At the r2SCAN+rVV10 level, P41212 SiO2(101) on P63/mmc BN(0001) shows a work of separation of 0.929 J/m², a shortest distance across of 1.49 Å and an interface dipole of 2.39 eV. At the r2SCAN+rVV10 level, Fm-3m TiN(100) on Pnma BeAl2O4(010) (remark: this method failed a lab check: work of separation) shows a work of separation of 1.47 J/m². At the r2SCAN+rVV10 level, Ag₂F (101̄0) (P3̄m1) on top of MoO₃ (100) (Pnma) (remark: this method failed a lab check: work of separation) shows a work of separation of 0.570 J/m². According to r2SCAN+rVV10, GaPO₄ (0001) (P3₁21) on top of Ga₂O₃ (0001) (R3̄c) has a work of separation of 2.35 J/m², a shortest distance across of 1.81 Å and an interface dipole of 2.19 eV. At the r2SCAN+rVV10 level, Pnma SrCaSi(001) on C2221 BaNb2O6(010) shows a work of separation of 1.17 J/m², a shortest distance across of 1.77 Å and an interface dipole of -1.28 eV. According to r2SCAN+rVV10, BaTiO₃ (100) (Amm2) on top of HfO₂ (001) (P4₂/nmc) has a work of separation of 1.56 J/m², a shortest distance across of 1.92 Å and an interface dipole of -0.715 eV. At the r2SCAN+rVV10 level, P-3m1 MgI2(0001) on P63/mmc SrIn2P2(0001), fit 2 shows a work of separation of 0.247 J/m², a shortest distance across of 3.75 Å and an interface dipole of -0.677 eV. At the r2SCAN+rVV10 level, P-3m1 MgBr2(0001) on Fddd Sc2S3(001) shows a work of separation of 0.204 J/m², a shortest distance across of 3.34 Å and an interface dipole of -0.506 eV. At the r2SCAN+rVV10 level, Cmce LaOS(201) on I4/m Ba2CaWO6(001) shows a work of separation of 1.15 J/m², a shortest distance across of 1.87 Å and an interface dipole of 0.819 eV. At the r2SCAN+rVV10 level, MgB₄ (001) (Pnma) on top of MgSiAs₂ (110) (I4̄2d) shows a work of separation of 1.85 J/m², a shortest distance across of 2.05 Å and an interface dipole of -0.0603 eV. According to r2SCAN+rVV10, Fm-3m LiCl(100) on Fm-3m PbSe(100), fit 2 has a work of separation of 0.281 J/m², a shortest distance across of 2.95 Å and an interface dipole of -0.0699 eV. At the r2SCAN+rVV10 level, TiN (100) (Fm3̄m) on top of NbB (010) (Cmcm), coincidence cell 3 shows a work of separation of 2.68 J/m², a shortest distance across of 2.25 Å and a contact potential of -1.24 eV. At the r2SCAN+rVV10 level, Fm-3m NaF(100) on Pbcn BiVO4(010) shows a work of separation of 0.344 J/m², a shortest distance across of 2.35 Å and an interface dipole of -1.47 eV. At the r2SCAN+rVV10 level, HfSi (210) (Pnma) on top of HfO₂ (101̄) (P2₁/c) (remark: this method failed a lab check: work of separation) shows a work of separation of 1.32 J/m². At the r2SCAN+rVV10 level, Sm₂O₂S (0001) (P3̄m1) on top of BaTiO₃ (100) (Amm2) shows a work of separation of 1.46 J/m², a shortest distance across of 1.81 Å and an interface dipole of -0.619 eV. According to r2SCAN+rVV10, YOF (0001) (R3̄m) on top of LuPO₄ (100) (I4₁/amd) has a work of separation of 1.00 J/m², a shortest distance across of 2.05 Å and an interface dipole of -1.18 eV.